First-principles data

Within PBEsol, YbNi4Cd [F-43m] (-3% biaxial strain in the (111) plane) (remark: doubtful: two programs disagree under PBEsol) is found to have a density of states N(E) averaged over approximately EF ± 0.2 eV of 2.655 states/eV per atom.
monoclinic BeZn2STeSe [#5] was studied in r²SCAN+D3(BJ), where its direction-averaged hole mass mh (harmonic mean) equals 0.342 m0.
Within PET-OMAD-S (machine-learned potential), CuAu-ordered CuGaS2 [P-4m2] is found to have an elastic constant C44 of 48.28 GPa, a Poisson's ratio from the Hill-averaged bulk and shear moduli of 0.322, a polycrystalline longitudinal sound velocity of 5.353 km/s, a transverse sound velocity vt of the polycrystalline aggregate of 2.741 km/s and a Debye temperature from elastic constants of 347.1 K. In the lab, CuGaS2 (I-42d) shows a Debye temperature of 356 K (T to 0 K limit).
tetragonal BeZn4S5 [#119] ((001) biaxial strain, ε = +1.2%) was studied in PBEsol (remark: without LO-TO splitting), where its highest phonon wavenumber at q = 0 (without LO–TO splitting) equals 548 cm^-1.
Within PBEsol, tetragonal Mg2SeTe [#122] ((100) biaxial strain, ε = +1.5%) (remark: without LO-TO splitting) is found to have a highest phonon wavenumber at q = 0 (without LO–TO splitting) of 300 cm^-1.
Within MACE-MPA-0+D3(BJ) (machine-learned potential), hexagonal Ca3BPO3 [#194] (remark: without LO-TO splitting) is found to have a highest phonon wavenumber at q = 0 (without LO–TO splitting) of 1282 cm^-1.
rhombohedral In3GaAsP3 [#160] was studied in HSE06, where its theoretical Eg equals 0.88 eV.
rhombohedral RaAl2H6 [#160] was studied in r²SCAN, where its crystallographic density Dx equals 2.886 g/cm³, its nearest-neighbor distance averaged over all atoms equals 1.808 Å, its unit cell dimension a equals 5.484 Å, its lattice parameter c equals 18.96 Å and its average of the 3 shortest interatomic distances from the Al site equals 1.625 Å.